Q: What does HSE06 give for Ga6PAs5 [P3m1] (on the lattice of Al6PAs5)?
A: The calculated smallest direct gap is 1.485 eV.

Q: What does r2SCAN give for ZrTi5N6 [C2/m] (ε_[010] = +2.4%, uniaxial)?
A: The density of states within about 0.4 eV of the Fermi level is 0.395 states/eV per atom.

Task: estimate the SevenNet-l3i5 (machine-learned potential) result for CdZnSn2O6 [R3].
Answer: bulk modulus 130 GPa

Task: estimate the PBE result for Pt2MnGa [Fm-3m].
Answer: lowest optical phonon at the zone centre (negative if imaginary) 73.02 cm⁻¹